DFT results

compound & symmetry & case & method & remark & result & experimental value \\
\hline
Ba2HfO4 & I4/mmm & - & r²SCAN & - & density ρ 7.339 g/cm³; mean nearest-neighbour (NN) spacing 2.250 Å; lattice constant a 4.166 Å; lattice parameter c 13.48 Å; average Hf-site bond length (6 nearest neighbors) 2.090 Å & - \\
BiLuAgLiTe4 & P2/m & - & HLE16 & - & electron effective mass 0.19 m_e & - \\
V2Mg2O7 & C2/m & -1% isotropic strain within the (100) plane & EV93 & - & ε_∞ (isotropic average) 4.095; long-wavelength refractive index n_∞ averaged over polarisation directions 2.024 & - \\
V6Mn4CoPd & I4/mmm & - & MS-B86bl & - & average DOS within approximately ±0.4 eV of the Fermi level 0.763 states/eV per atom; spin polarization ratio near the Fermi energy 10.28 %; largest local magnetic moment (spin contribution) 1.439 μB & - \\
Ag5Sn & C2 & - & MACE-MPA-0 (machine-learned potential) & - & G_H 19.01 GPa; Young's modulus (Voigt–Reuss–Hill average) 51.92 GPa; elastic constant C11 91.33 GPa; elastic constant C12 59.19 GPa; elastic constant C13 44.97 GPa; elastic constant C33 98.64 GPa & - \\
RhSrO6I & P312 & - & HSE & - & calculated band-gap energy 3.6 eV & - \\
Mo4Ir3Pt & Cmm2 & - & HSE & - & heat of formation -0.4 eV atom⁻¹ & - \\
ilmenite-type NiMnO3 & R-3 & ε_biax = -3% in the (0001) plane, all other strains zero & HSE & - & lowest q = 0 optical phonon frequency ν_opt (minus sign if imaginary) 214.6 cm-1 & - \\
Ti3C2N & P-3m1 & +2.4% [1-100] uniaxial strain & HSE & without LO-TO splitting & highest-frequency Γ mode without LO–TO splitting 719 cm-1 & - \\
Ga2Rb2SiGe & P-6m2 & - & LDA & without LO-TO splitting & highest-frequency Γ mode without LO–TO splitting 367 cm-1 & - \\
CuRh2Sc & P4/mmm & - & r²SCAN & - & density ρ 9.095 g/cm³; mean nearest-neighbour (NN) spacing 2.693 Å; lattice constant a 3.973 Å; lattice parameter c 3.636 Å; average Cu-site bond length (12 nearest neighbors) 2.732 Å & - \\
NbB2 & Pmmn & - & HSE & - & calculated band-gap energy 0.0 eV & NbB2 (phase not stated): band gap 0 eV (metallic, no gap) \\
In5As2Sb3 & Imm2 & -4.5% isotropic strain within the (001) plane & BEEF-vdW & - & strain energy per atom 26.45 meV per atom; ⟨σ_∥⟩ (tension positive) -2.876 GPa & - \\
In2Ga2AsBi3 & Pmm2 & - & r²SCAN & metallic, and in good metals electrons carry most of the heat; the lattice part leaves out scattering by electrons, so may be too high & lowest q = 0 optical phonon frequency ν_opt (minus sign if imaginary) 26.40 cm-1; orientation-averaged phonon thermal conductivity at 300 K 4.203 W/m·K; κ_l,avg (300 K, no isotope scattering) 4.213 W/m·K & - \\
AgRuMo & I4mm & - & HSE & - & bulk modulus K 165 GPa & - \\
BiZn3ClI2 & Pm & - & LMBJ & - & electron effective mass 0.22 m_e & - \\
AlAsSiSe & P3m1 & - & LDA & - & hole effective mass (harmonic mean over directions) 0.284 m_e; G_H 19.54 GPa; Young's modulus (Voigt–Reuss–Hill average) 48.97 GPa; elastic constant C11 119.4 GPa; elastic constant C12 28.93 GPa & - \\
AlCuPd2 & P4/mmm & - & GGA-PBEsol & - & heat of formation -0.6 eV atom⁻¹ & - \\
Fr2Li3Cl5 & C2/m & - & PET-MAD-S 1.6 (machine-learned potential) & - & heat of formation -2.1 eV atom⁻¹ & - \\
Zn5S2Se2Te & R3m & - & HISS & - & V/N 23 Å^3/atom & - \\
TiNbSi4C6 & Pmm2 & - & HISS & - & average DOS within approximately ±0.4 eV of the Fermi level 0.132 states/eV per atom; G_H 109.8 GPa; Young's modulus (Voigt–Reuss–Hill average) 283.4 GPa; isotropic Poisson ratio (VRH) 0.291; longitudinal acoustic velocity (polycrystalline average) 9.632 km s⁻¹; speed of sound (shear waves, polycrystal) 5.227 km s⁻¹ & - \\
K2HSBr & P2_1/m & - & r²SCAN & without LO-TO splitting & highest-frequency Γ mode without LO–TO splitting 2660 cm-1 & - \\
TcNaRb2O4 & I-4 & - & MACE-MPA-0 (machine-learned potential) & - & G_H 12.64 GPa; Young's modulus (Voigt–Reuss–Hill average) 33.58 GPa; elastic constant C11 68.30 GPa; elastic constant C12 20.49 GPa; elastic constant C13 24.41 GPa; elastic constant C33 34.16 GPa & - \\
Sr6ZrO8 & Fm-3m & - & r²SCAN & - & lattice constant a 10.14 Å; density ρ 4.738 g/cm³; mean nearest-neighbour (NN) spacing 2.352 Å; shortest Sr nearest-neighbour distance 2.536 Å; longest Sr–neighbour distance in the first coordination sphere 2.567 Å & - \\